{"compound": "Si3H8(ads) → SiH3SiH2(ads) + SiH3(ads) on Si-terminated t-WSi2(112)", "method": "rev-vdW-DF2", "remark": "not checked against measurements", "reaction energy (each species adsorbed separately) [eV]": -1.40}